Simulation summary

crystal; space group; system; functional; result
NiLiNa3O3; Cc, monoclinic; -; PBE+U; "length of lattice vector a 10.78 Å; lattice parameter b 5.401 Å; c 8.163 Å; lattice angle β of the conventional cell 109.6 degrees"
Co3Fe; P4/mmm, tetragonal; (001) plane strained biaxially by +1%; PBEsol; "length of lattice vector a 2.484 Å; c 6.937 Å; crystallographic density Dx 9.029 g cm⁻³; average nearest-neighbour interatomic distance 2.448 Å; min. Co–1NN distance 2.436 Å; distance from Co to its farthest first-shell neighbor 2.500 Å"